Simulation summary

| compound | system | method | remark | result |
|---|---|---|---|---|
| Al(CH3)I2 on Al-terminated θ-CuAl2(001) | - | RPBE//rev-vdW-DF2 | the same calculation in rev-vdW-DF2 missed its lab check | binding energy to the surface (negative if bound) -1.12 eV; formation energy w.r.t. Al(s) + CH4(g) + HI(g) + H2(g) -2.35 eV |
| amorphous SiO2 with 4.1×10¹⁴ OH/cm² | reaction Ru(chd)(CO)3 → Ru(chd)(CO)2* + CO (Ru(chd)(CO)3 = tricarbonyl(1,3-cyclohexadiene)ruthenium) at a full inhibitor layer of bis(dimethylamino)dimethylsilane (bound by SiMe2(NMe2)2 + H* → SiC4H12N* + C2H7N; 2.1 per nm²), lateral cell area: 1.45 nm² | rev-vdW-DF2//r2SCAN+rVV10 | not checked against measurements; one patch of a glass that a learned potential made; the slab has a lower form | transition-state level, with the zero of energy at the separated reactants 1.71 eV; surface reaction barrier starting from the adsorbed state 2.39 eV; transition-state destabilization by the inhibitor (positive if raised), inhibited minus uninhibited surface at their respective best sites 0.71 eV; reaction energy to the adsorbed products, relative to the separated reactants 1.37 eV; ΔE_rxn (separated reactants → separated products) 1.39 eV |
| second TS in the aqueous Al-N bond-breaking reaction between NH3 and the Al(OH)2(H2O)-NHAl(OH)2(H2O) cluster model of AlN | 3 further explicit waters, etchant at 1 mol/L, a path on which the metal first binds the new group; at this point: Al-N breaks | ωB97M-V/SMD//B3LYP-D4 | - | Wiberg bond order between the central Al and the leaving N 0.11; IAO atomic charge at the Al centre 1.55 e; IAO partial charge of the leaving nitrogen atom -1.07 e |
| Σ13 [-111] STGB on the (431) plane in BCC Fe | - | PBEsol | the same calculation in r2SCAN missed its lab check; the boundary has opposed moments | grain-boundary energy, γGB 1.576 J/m^2 |